Within r2SCAN+rVV10, Al-doped orthorhombic Pbcn HfO2 with 12.5% of cation sites doped and charge-compensating O vacancies on 3.12% of O sites (no applied stress, one SQS realization with cell contents Hf28Al4O62) (remark: not checked against measurements; a more distorted form of the stress-free polar phase is lower) is found to have an energy relative to the polar Pca21 phase of 17.0 meV per formula unit.
Within transition-state theory on r2SCAN+rVV10, the reaction P=O + H2O → P(OH)-OH of one molecule with one P=O bond in BPSG (Si28B6P4O75 model, Si:B:P = 14:3:2) (at one 1.45 Å bond picked as typical, with the attacked P bonded to O at 1.45, O at 1.57, O at 1.57 and O at 1.58 Å, and the double bond's O to P at 1.45 Å, the 1st of 2 such) (remark: not checked against measurements; the glass is a bond-switching model; other bonds change too; may be several orders of magnitude too high; includes the molecule's move from another atom, where it may react more easily; no tunnelling or back reaction) is found to have a log10 of the rate constant in s⁻¹ (once the molecule is beside the bond, 25 °C) of -10.3.
Within detailed balance with unit sticking on rev-vdW-DF2, cyclic CH(CH3)CH2CH2CH2CH2 adsorbed on the Rh(111) surface (remark: this method missed its lab check on binding energies) is found to have a log10 of the desorption rate constant in s⁻¹ (200 °C) of 8.3, a log10 of the desorption rate constant in s⁻¹ (300 °C) of 9.8 and a log10 of the desorption rate constant in s⁻¹ (400 °C) of 10.7.
Within r2SCAN+rVV10, the reaction C4H9S* + H2O → BuSH + OH* at a full inhibitor layer of butanethiol (bound by BuSH → C4H9S* + ½ H2; 6.1 per nm²) on bare Cu(111) (1.48 nm² cell) (remark: this method missed its lab check on layers' densities and losses; a higher saddle may lie on the way) is found to have a transition-state energy (relative to the separated reactants) of 0.93 eV and a largest barrier from a minimum on the path itself of 0.83 eV.
Within PBEsol on r2SCAN geometries, an added W atom in a-Ta50C25N25 (relaxed from the largest voids, site-averaged) (remark: not checked against measurements; a learned potential made the glass; the glass settled further at some sites) is found to have a solution energy (against bulk W) of 0.31 eV.
Within rev-vdW-DF2//r2SCAN+rVV10, the reaction Mo(CO)6 → Mo(CO)5* + CO on β-Si3N4(0001) with 6.0 Cl and 6.0 NH per nm² (1.50 nm² cell) (remark: r2SCAN+rVV10 missed its lab check on barriers) is found to have an activation barrier (from the adsorbed state) of 1.57 eV and a transition-state energy (relative to the separated reactants) of 1.25 eV.
Within HSE06, a Si dopant on a Ga site complexed with a Ga vacancy (Si_Ga–V_Ga) in GaN (charge -1, spin 1/2, about C1 symmetry, nucleus: Ga with 4 N at 1.94 to 1.96 Å, 4.74 Å from the atom with the most spin) (remark: the isotropic part lacks core polarization) is found to have an isotropic ⁶⁹Ga hyperfine coupling a of 7.61 MHz and an axial ⁶⁹Ga hyperfine coupling b (A∥ = a + 2b) of 1.91 MHz.
Within transition-state theory on HSE06-D3(BJ)//r2SCAN+rVV10, the reaction O-H* + AlMe2(OiPr) → O-AlMe(OiPr)* + CH4 (AlMe2(OiPr) = isopropoxodimethylaluminium) at a full inhibitor layer of (dimethylamino)trimethylsilane (bound by SiMe3(NMe2) + H* → SiC3H9* + C2H7N; 2.7 per nm²) on amorphous Al2O3 film surface with an areal OH density of 7.2/nm² (in-plane cell area 1.11 nm², pressure of the gas 10 Pa) (remark: not checked against measurements; one patch of a glass that a learned potential made; the slab has a lower form; with estimated vibrations) is found to have a log10 of the net rate per site in s⁻¹, ignoring competing reactions (150 °C) of -6.8, a log10 of the net rate per site in s⁻¹, ignoring competing reactions (250 °C) of -6.7 and a log10 of the net rate per site in s⁻¹, ignoring competing reactions (350 °C) of -6.5.